Calculated properties

PBEsol on HSE06 geometries predicts that the tantalum interstitial in monoclinic hafnium oxide (P2₁/c, no. 14) (charge 0, spin 1/2, about C1 symmetry, nucleus: Ta with 6 O at 2.07 to 2.35 Å and 3 Hf at 2.60 to 2.83 Å, part of the defect and with the most spin) (remark: transition-metal guests' couplings missed their lab check; the orbital term is left out, and may be large; the isotropic part lacks core polarization) has a ¹⁸¹Ta anisotropic hyperfine parameter b (A∥ = a + 2b) of 100 MHz.

r²SCAN on HSE06 geometries gives Ta on Si's site in diamond cubic Si (Fd-3m) (charge -1, spin 1, about Td symmetry, nucleus: Ta with 4 Si at 2.49 Å, part of the defect and with the most spin) (remark: transition-metal guests' couplings missed their lab check; the orbital term is left out, and may be large; the isotropic part lacks core polarization; in a test radical the isotropic part was over 25% off the all-electron value) a ¹⁸¹Ta anisotropic hyperfine parameter b (A∥ = a + 2b) of 0.00 MHz.